Computed values

HSE06 on r2SCAN geometries gives an O atom (neighbours Ga at 1.83 Å (which has 4 O), Ga at 1.91 Å (4 O), Zn at 2.02 Å (4 O); 2.09 Å from the defect) at an O vacancy holding one H (charge +1; as H on metal; the missing O was bonded to 1 In, 2 Ga and 1 Zn; nearest metals Ga at 1.8 Å, Ga at 2.1 Å, In at 2.2 Å, Zn at 2.4 Å and Zn at 3.6 Å) in amorphous In-Ga-Zn-O (In:Ga:Zn = 1:2:1) (remark: such values missed their lab check; a learned potential made the glass) a quadrupole coupling C_Q of ¹⁷O of 6.08 MHz and a field-gradient asymmetry η of 0.55.

r2SCAN+rVV10 predicts that a free-standing rutile (P42/mnm) TiO$_2$(100) slab with 6 cation layers ((2×2) cell, NH-for-O substitution at a coverage of 3 per 54 Å² on each side) (remark: not checked against measurements; sensitive to the arrangement of H) has a mean bond length of O bound to 3 cations (at the face with the lower vacuum level) of 1.97 Å and a mean Bader charge of O bound to 3 cations (at the face with the lower vacuum level) of -1.22 e.

scalar-relativistic Hartree-Fock gives a pair of neutral Mn and Mo atoms in vacuum (pair energy minus the sum of the isolated-atom energies, lowest state found) (remark: not checked against measurements) an interaction energy (0.25 Å apart) of 10704.5 eV, an interaction energy (0.3 Å apart) of 7019.1 eV, an interaction energy (0.35 Å apart) of 4681.3 eV, an interaction energy (0.4 Å apart) of 3265.5 eV, an interaction energy (0.45 Å apart) of 2343.2 eV and an interaction energy (0.5 Å apart) of 1713.9 eV.

LDA on r2SCAN+rVV10 geometries predicts that the short-circuited TiN(111)/wz-AlN(0001)/TiN(111) heterostructure with each electrode terminated by its Ti plane (single-domain film of 16 cation layers, sharp interfaces, rocksalt TiN electrodes strained to the film lattice) (remark: the same calculation in HSE06 missed its lab check; sensitive to spin) has an electron barrier (interface that the polarization points away from) of 1.93 eV, an electron barrier (interface that the polarization points toward) of 2.19 eV, a hole barrier (interface that the polarization points away from) of 2.39 eV and a hole barrier (interface that the polarization points toward) of 2.14 eV.